With r2SCAN+rVV10, we obtain for Fm-3m Pt(100) on R-3m NaYS2(10-14) a shortest distance across of 2.35 Å and an interface dipole of 1.92 eV. With r2SCAN+rVV10 with HSE06 band edges, we obtain for Pnma molybdenum trioxide (100) contacted by Pnma dicobalt silicide (001) (remark: this method failed a lab check: a barrier's change between two metals on one substrate) an electron barrier of 0.233 eV and a hole barrier of 2.97 eV. Calculations on the I41/amd scandium vanadate (100)/I4/mmm xenon difluoride (110) interface with r2SCAN+rVV10 yield a work of separation of 0.323 J/m², a shortest distance across of 2.30 Å and an interface dipole of 0.938 eV. With r2SCAN+rVV10, we obtain for Pm-3m CsPbCl3(100) on Fm-3m BaS(100) a work of separation of 0.493 J/m², a shortest distance across of 2.84 Å and an interface dipole of 0.956 eV. With HSE06+SOC, we obtain for the junction between germanium and Si0.25Ge0.71875Sn0.03125, (110) orientation, at the in-plane lattice constant of Ge an electron barrier from the first layer into the second of 0.0153 eV, a hole barrier from the first layer into the second of 0.131 eV, a calculated first layer's gap of 0.716 eV and a calculated second layer's gap of 0.862 eV. Calculations on the Pnnm copper diselenide (010)/P63/mmc tungsten diselenide (0001) interface with r2SCAN+rVV10 (remark: this method failed a lab check: work of separation) yield a work of separation of 0.291 J/m². Calculations on the interface between IrGe and InGaAs2(110) with DFT (r2SCAN) yield an interface energy of 0.815 J/m². Calculations on the C2/c strontium germanate (10-1)/P-3m1 CaMg2As2(0001) interface with r2SCAN+rVV10 yield a work of separation of 0.918 J/m², a shortest distance across of 1.94 Å and an interface dipole of 0.412 eV. Calculations on a Cmc21 barium magnesium fluoride (010)/Pnma strontium stannate (001) junction with r2SCAN+rVV10 with HSE06 band edges yield a valence offset (film less substrate) of -2.53 eV and a conduction offset (film less substrate) of 3.36 eV. With DFT (r2SCAN), we obtain for trigonal Mg2CaN2 (P-3m1, #164) a formation energy of -0.98 eV/atom. Calculations on the Fm-3m magnesium sulfide (100)/I-4 zinc thiogallate (100) interface with r2SCAN+rVV10 yield a work of separation of 0.257 J/m², a shortest distance across of 2.72 Å and an interface dipole of 0.586 eV. With r2SCAN+rVV10, we obtain for P63/mmc WSe2(0001) on F-43m BeS(110), fit 2 a work of separation of 0.233 J/m², a shortest distance across of 3.47 Å and an interface dipole of 0.0175 eV. With r2SCAN+rVV10 with HSE06 band edges, we obtain for SiH on MoTeS an electron barrier from the lower sheet into the upper of 2.11 eV. With r2SCAN+rVV10 with HSE06 band edges, we obtain for a Fm-3m lithium fluoride (100)/P63mc beryllium oxide (10-10) junction a valence offset (film less substrate) of -1.89 eV and a conduction offset (film less substrate) of 0.365 eV. With r2SCAN+rVV10, we obtain for Fm-3m TiN(100) on Pmc21 AlGaN2(010) [wurtzite (10-10)], fit 2 a shortest distance across of 1.96 Å and an interface dipole of -1.48 eV. Calculations on F-43m GaN(100) on Fm-3m NaF(100) with r2SCAN+rVV10 with HSE06 band edges yield a valence offset (film less substrate) of 5.37 eV and a conduction offset (film less substrate) of -0.465 eV. Calculations on DyRu2Si2 (I4/mmm) with DFT (r2SCAN) yield a shear modulus of 87 GPa and a Young's modulus of 223 GPa. Calculations on tetragonal Cd8Tl5Te5F11 (P-4m2, #115) with r2SCAN+rVV10 yield a net magnetic moment of 0.00 μB/atom. With r2SCAN+rVV10, we obtain for the Fm-3m cobalt(100)/P43212 zinc diphosphide (001) interface (remark: this method failed a lab check: work of separation) a work of separation of 2.15 J/m². With r2SCAN+rVV10 with HSE06 band edges, we obtain for Fd-3m silicon(111) contacted by P63/mmc Pt2B(0001) (remark: this method failed a lab check: a barrier's change between two metals on one substrate) an electron barrier of 0.925 eV and a hole barrier of 0.191 eV. Calculations on the Fm-3m lanthanum monosulfide (100)/Pm-3m NbIr3(100) interface with r2SCAN+rVV10 yield a work of separation of 2.87 J/m², a shortest distance across of 2.52 Å and a contact potential of -3.02 eV. Calculations on the junction between LaScxY1−xO3 (x = 0.25) and BiScxIn1−xO3 (x = 0.25), (001) orientation, at the in-plane lattice constant of BiSc0.25In0.75O3 with a dielectric-dependent hybrid+SOC (remark: this method failed a lab check: barrier for electrons) yield an electron barrier from the first layer into the second of -2.40 eV. Calculations on P6322 Ni3N(0001) on I4/mmm La2O2Te(103) with r2SCAN+rVV10 (remark: this method failed a lab check: work of separation) yield a work of separation of 1.72 J/m². With r2SCAN+rVV10, we obtain for the P213 rhodium silicide (100)/P42/mnm tin dioxide (100) interface, lattice match 3 a shortest distance across of 1.65 Å and an interface dipole of -1.55 eV.